DFT results

* β-Ga2O3, pair made of Ga-site Fe and O-site Cl, charge +1, spin 5/2, on the O site with 3 Ga at a mean 1.91 Å and the Ga site with 6 O at a mean 2.00 Å, about C1 symmetry, nucleus: Fe with 5 O at 1.93 to 2.13 Å and 1 Cl at 2.40 Å, part of the defect and with the most spin: PBEsol on HSE06 geometries local spin population from Voronoi analysis 4.012 electrons
* 4H-SiC in P6_3mc, pair made of Si-site P and C-site Cl, 4H polytype, charge +1, spin 1/2, on the hexagonal site of C and the hexagonal site of Si, about Cs symmetry, nucleus: C with 4 Si at 1.88 to 1.90 Å, 4.4 Å from the atom with the most spin: r²SCAN on HSE06 geometries local spin population from Voronoi analysis 0.015 electrons
* zircon-type ZrSiO4, O-site N, charge +3, spin 1, about C1 symmetry, nucleus: Si with 4 O at 1.58 to 1.77 Å, 2.41 Å from the atom with the most spin: r²SCAN on HSE06 geometries (remark: this charge is never the stable one; a lower, rearranged state exists) local spin population from Voronoi analysis 0.019 electrons
* wurtzite AlN in P6_3mc, Al-site Cr, charge -2, spin 5/2, about C3v symmetry, nucleus: Cr with 4 N at 2.13 to 2.15 Å, part of the defect and with the most spin: PBEsol on HSE06 geometries local spin population from Voronoi analysis 3.999 electrons
* HfSiO4 in I41/amd, Fe on Hf's site, charge -2, spin 2, about D2d symmetry, nucleus: Fe with 8 O at 2.16 to 2.39 Å, part of the defect and with the most spin: HSE06 local spin population from Voronoi analysis 3.769 electrons, s contribution to the site's PAW-sphere spin magnetisation 0.013 electrons, spin-up minus spin-down p occupation in the atom's PAW sphere 0.012 electrons, d-orbital spin population in the atom's PAW sphere 3.700 electrons
* 3C-GaP, pair made of P-site S and P-site N, charge 0, spin 1/2, about Cs symmetry, nucleus: Ga with 1 N at 2.05 Å, 2 P at 2.43 to 2.44 Å and 1 S at 2.59 Å, with the most spin: DD-PBE0 on HSE06 geometries (remark: this charge is never the stable one) local spin population from Voronoi analysis 0.185 electrons
* cubic Y2O3, Y-site Cu, charge +1, spin 1/2, on the Y site with 6 O at a mean 2.28 Å, about C1 symmetry, nucleus: Y with 6 O at 2.21 to 2.37 Å, 2.37 Å from the atom with the most spin: HSE06 local spin population from Voronoi analysis -0.005 electrons, s contribution to the site's PAW-sphere spin magnetisation -0.001 electrons, spin-up minus spin-down p occupation in the atom's PAW sphere -0.004 electrons, d-orbital spin population in the atom's PAW sphere -0.005 electrons
* α-Al2O3 in R-3c, pair made of Al-site Si and Al-site Ge, charge +1, spin 1/2, about C1 symmetry, nucleus: Si with 6 O at 1.73 to 1.88 Å, part of the defect, 3.69 Å from the atom with the most spin: HSE06 (remark: this charge is never the stable one) local spin population from Voronoi analysis 0.004 electrons, s contribution to the site's PAW-sphere spin magnetisation 0.002 electrons, spin-up minus spin-down p occupation in the atom's PAW sphere 0.001 electrons, d-orbital spin population in the atom's PAW sphere 0.001 electrons
* ordered Hf0.5Zr0.5O2 in Pc, pair made of O-site F and Hf-site Al, polar orthorhombic phase, Hf and Zr in alternate (001) planes, charge +1, spin 1/2, on the O site with 2 Hf and 1 Zr at a mean 2.11 Å, about C1 symmetry, nucleus: Hf with 7 O at 2.01 to 2.46 Å, 2.46 Å from the atom with the most spin: PBEsol on HSE06 geometries (remark: a lower, rearranged state exists) local spin population from Voronoi analysis -0.007 electrons
* monoclinic HfO2 in P2_1/c, pair made of a Cu interstitial and O-site N, charge +1, spin 1/2, on the O site with 3 Hf at a mean 2.08 Å, about C1 symmetry, nucleus: Cu with 1 N at 1.90 Å, 3 O at 1.94 to 1.95 Å and 2 Hf at 2.52 to 2.54 Å, part of the defect and with the most spin: DD-PBE0 on HSE06 geometries local spin population from Voronoi analysis 0.564 electrons
* diamond cubic Si in Fd-3m, pair made of a Cr interstitial and a substitutional In impurity, charge +1, spin 2, about Cs symmetry, nucleus: Si with 3 Si at 2.34 to 2.36 Å, 1 In at 2.67 Å and 1 Cr at 2.71 Å, 2.71 Å from the atom with the most spin, mean of 2 alike: r²SCAN on HSE06 geometries local spin population from Voronoi analysis -0.018 electrons
* monoclinic ZrO2 in P21/c, C on O's site next to Sr on Zr's site, charge -1, spin 1/2, on the O site with 3 Zr at a mean 2.09 Å, about C1 symmetry, nucleus: Zr with 6 O at 2.04 to 2.32 Å and 1 C at 2.27 Å, 2.27 Å from the atom with the most spin: PBEsol on HSE06 geometries local spin population from Voronoi analysis 0.022 electrons